r2SCAN predicts that As-site Si in Ga3AsSb2 [I-4m2] (1 in 5) has a substitution energy of 1.3 eV. PBE+D3(BJ) predicts that Se-site Cl (site 2 of 5) in Hf3ZrSe5Te3 [Pm] (1 in 10) has a substitution energy of -0.5 eV. LDA predicts that As-site Ge (site 4 of 4) in GaAl4As4Sb [Cm] (1 in 12) (remark: doubtful: it includes the strain energy of another functional's geometry) has a substitution energy of 1.5 eV. PBE+D3(BJ) predicts that As substituting for S (site 1 of 5) in Nb2W2S5Se3 [P3m1] (1 in 15) has a substitution energy of 2.1 eV. r2SCAN predicts that Mg-site Y in MgZn2O3 [Pmm2] (1 in 8) has a substitution energy of -0.6 eV. PBEsol predicts that Al substituting for Zn in rutile ZnF2 [P42/mnm] (1 in 8) (remark: doubtful: it includes the strain energy of another functional's geometry) has a substitution energy of -2.2 eV. PET-OMat-S+D3(BJ) (machine-learned potential) predicts that As-site S (site 2 of 2) in In6P3As2Sb [P3m1] (1 in 6) has a substitution energy of -0.6 eV. PBE predicts that Cs-site K in CsMn2P2 [I4/mmm] (1 in 5) (remark: doubtful: it includes the strain energy of another functional's geometry) has a substitution energy of 0.2 eV. MACE-MPA-0 (machine-learned potential) predicts that Zn substituting for Al (next to 4 As) in Ga2Al2SbAs3 [C2] (1 in 12) has a substitution energy of 0.4 eV. PET-MAD-S 1.6 (machine-learned potential) gives S-site As in Pb3S2Se [P-3m1] (1 in 8) a substitution energy of 1.5 eV. SevenNet-l3i5 (machine-learned potential) predicts that Hf-site Mo in HfZrN2 [P-3m1] (1 in 8) has a substitution energy of 3.4 eV. PBE predicts that Ba-site K in BaSrTi2O6 (BST50) [Cm] (1 in 4) (remark: doubtful: it includes the strain energy of another functional's geometry) has a substitution energy of 4.0 eV. r2SCAN predicts that C-site Al in MoCSi [I4mm] (1 in 9) has a substitution energy of -2.4 eV. LDA predicts that Si-site Zn in VCoSi [F-43m] (1 in 8) (remark: doubtful: it includes the strain energy of another functional's geometry) has a substitution energy of 3.1 eV. MACE-MPA-0 (machine-learned potential) predicts that Ba-site Cs (site 2 of 3) in Ba3Si4 [P4_2/mnm] (1 in 12) has a substitution energy of 1.3 eV. PBE predicts that N-site C in WN (tungsten mononitride) [P3m1] (under +1.2% of biaxial strain in the (0001) plane, 1 in 18) has a substitution energy of -0.7 eV. LDA predicts that Ga substituting for Sn (next to 7 La and 2 Sn) in La3Sn4 [P21/m] (1 in 16) (remark: doubtful: it includes the strain energy of another functional's geometry) has a substitution energy of 0.5 eV. PBE gives Ga-site Ge in GaAlP2 [P-4m2] (1 in 8) (remark: doubtful) a substitution energy of 1.6 eV. PBE predicts that Cu-site Pd in WMoCuAl5 [P4/mmm] (1 in 4) has a substitution energy of 0.1 eV. r2SCAN predicts that In-site Hg (next to 4 Sb) in In2Ga4PSb5 [Pm] (1 in 4) (remark: doubtful: it includes the strain energy of another functional's geometry) has a substitution energy of 0.8 eV. SevenNet-l3i5 (machine-learned potential) gives Nb substituting for Ta in TaVS4 [P-6m2] (1 in 4) (remark: doubtful: it includes the strain energy of another functional's geometry) a substitution energy of 0.1 eV. SevenNet-l3i5 (machine-learned potential) gives Te-site Br in B1 lead telluride (1 in 16) a substitution energy of -0.7 eV. PBE predicts that Ga-site Zn in GaSb (gallium antimonide) [R3m] (under -1.5% of biaxial strain in the (111) plane, 1 in 16) (remark: doubtful) has a substitution energy of 0.2 eV. r2SCAN predicts that Ni-site Au in Ni3C (nickel carbide) [R-3c] (1 in 24) has a substitution energy of 1.6 eV.